- AgH2SO5 (space group P-1), neutral vacant hydrogen site (Va_H) (site 1 of 2), 36 atoms per supercell, pure elements as reference: HSE (remark: doubtful: it includes the strain energy of another functional's geometry) formation energy 1.28 eV
- CaSn2Bi2 (space group Cmcm): HSE12s electronic density of states near the Fermi level (within about 0.4 eV) 0.344 states/eV per atom
- ZrPt8(110) surface (space group I4/mmm), film thickness 11.9 Å: HSE electronic density of states near the Fermi level (within about 0.2 eV) 0.723 states/eV per atom
- MgTiNi4 (space group F-43m), gold incorporated on the nickel sublattice (Au_Ni), 1 out of 16: BEEF-vdW electronic density of states near the Fermi level (within about 0.4 eV) 0.928 states/eV per atom